With DFT (PBEsol), we obtain for the band of the antisymmetric C-H stretch of CH3 bonded to Si (6 modes per cell) at the reacting site before the step O-SiMe3* + ZrCp(NMe2)3 → O-Zr(C5H5)(NMe2)2* + SiMe3(NMe2) (earlier: SiMe3(NMe2) binds at O-H and loses NMe2 as HNMe2) on α-cristobalite SiO2(101) with a single-silanol density of 4.9 nm⁻² (in-plane cell area of 1.6 nm²) (remark: not checked against measurements) an infrared intensity per cell for polarization perpendicular to the surface of 7.7 km/mol.